First-principles data

TiZn₂O₄ (R3̄, No. 148) | r2SCAN+rVV10 | vertical energy gap from the conduction band edge to the next band up 0.78 eV | minimum VB1–VB2 splitting over states near the VBM 0.01 eV | minimum eigenvalue of the hole effective-mass tensor 3.59 m_e | highest hole effective mass in any crystal direction 5.80 m_e | absolute VBM offset between spin channels 0.00 eV | vertical energy spacing from the valence band edge to the next band below 0.08 eV
ZnMg₁₅S₁₆ (I4̄3m, No. 217) | r2SCAN meta-GGA | vertical energy gap from the conduction band edge to the next band up 0.25 eV | minimum VB1–VB2 splitting over states near the VBM 0.00 eV | minimum eigenvalue of the hole effective-mass tensor 1.67 m_e | highest hole effective mass in any crystal direction 1.67 m_e | absolute VBM offset between spin channels 0.00 eV | vertical energy spacing from the valence band edge to the next band below 0.00 eV
TlLi₃F₆ (P2₁/c, No. 14) | r2SCAN+rVV10 | vertical energy gap from the conduction band edge to the next band up 1.09 eV | minimum VB1–VB2 splitting over states near the VBM 0.00 eV | minimum eigenvalue of the hole effective-mass tensor 2.20 m_e | highest hole effective mass in any crystal direction 26.41 m_e | absolute VBM offset between spin channels 0.00 eV | vertical energy spacing from the valence band edge to the next band below 0.09 eV
ScSbO₄ (P4̄2₁m, No. 113) | r2SCAN+rVV10 | vertical energy gap from the conduction band edge to the next band up 1.32 eV | minimum VB1–VB2 splitting over states near the VBM 0.52 eV | minimum eigenvalue of the hole effective-mass tensor 1.77 m_e | highest hole effective mass in any crystal direction 1.81 m_e | absolute VBM offset between spin channels 0.00 eV | vertical energy spacing from the valence band edge to the next band below 0.59 eV
Na3NbSe4 (P-421c) | r2SCAN+rVV10 | vertical energy gap from the conduction band edge to the next band up 0.06 eV | minimum VB1–VB2 splitting over states near the VBM 0.00 eV | minimum eigenvalue of the hole effective-mass tensor 0.93 m_e | highest hole effective mass in any crystal direction 0.96 m_e | absolute VBM offset between spin channels 0.00 eV | vertical energy spacing from the valence band edge to the next band below 0.00 eV
NbAgK₂S₄ (Fddd, No. 70) | r2SCAN+rVV10 | vertical energy gap from the conduction band edge to the next band up 0.10 eV | minimum VB1–VB2 splitting over states near the VBM 0.41 eV | minimum eigenvalue of the hole effective-mass tensor 0.93 m_e | highest hole effective mass in any crystal direction 4.31 m_e | absolute VBM offset between spin channels 0.00 eV | vertical energy spacing from the valence band edge to the next band below 0.52 eV
ZnMg₂O₃ (C2/m, No. 12) | r2SCAN meta-GGA | vertical energy gap from the conduction band edge to the next band up 3.86 eV | minimum VB1–VB2 splitting over states near the VBM 0.00 eV | minimum eigenvalue of the hole effective-mass tensor 0.83 m_e | highest hole effective mass in any crystal direction 5.63 m_e | absolute VBM offset between spin channels 0.00 eV | vertical energy spacing from the valence band edge to the next band below 0.14 eV
orthorhombic SnCaO₃ | r2SCAN+rVV10 | vertical energy gap from the conduction band edge to the next band up 2.67 eV | minimum VB1–VB2 splitting over states near the VBM 0.00 eV | minimum eigenvalue of the hole effective-mass tensor 2.97 m_e | highest hole effective mass in any crystal direction 5.18 m_e | absolute VBM offset between spin channels 0.00 eV | vertical energy spacing from the valence band edge to the next band below 0.00 eV
CaO (P6₃/mmc, No. 194) | r2SCAN meta-GGA | vertical energy gap from the conduction band edge to the next band up 0.95 eV | minimum VB1–VB2 splitting over states near the VBM 0.00 eV | minimum eigenvalue of the hole effective-mass tensor 1.61 m_e | highest hole effective mass in any crystal direction 1.69 m_e | absolute VBM offset between spin channels 0.00 eV | vertical energy spacing from the valence band edge to the next band below 0.00 eV
BaO (P63/mmc) | r2SCAN meta-GGA | vertical energy gap from the conduction band edge to the next band up 0.98 eV | minimum VB1–VB2 splitting over states near the VBM 0.00 eV | minimum eigenvalue of the hole effective-mass tensor 1.37 m_e | highest hole effective mass in any crystal direction 1.88 m_e | absolute VBM offset between spin channels 0.00 eV | vertical energy spacing from the valence band edge to the next band below 0.25 eV
SbO₅SF (P2₁/c, No. 14) | r2SCAN+rVV10 | vertical energy gap from the conduction band edge to the next band up 0.79 eV | minimum VB1–VB2 splitting over states near the VBM 0.00 eV | minimum eigenvalue of the hole effective-mass tensor 3.47 m_e | highest hole effective mass in any crystal direction 12.2 m_e | absolute VBM offset between spin channels 0.00 eV | vertical energy spacing from the valence band edge to the next band below 0.14 eV
Be₂ZnO₃ (Cmc2₁, No. 36) | r2SCAN meta-GGA | vertical energy gap from the conduction band edge to the next band up 3.64 eV | minimum VB1–VB2 splitting over states near the VBM 0.00 eV | minimum eigenvalue of the hole effective-mass tensor 0.93 m_e | highest hole effective mass in any crystal direction 6.94 m_e | absolute VBM offset between spin channels 0.00 eV | vertical energy spacing from the valence band edge to the next band below 0.05 eV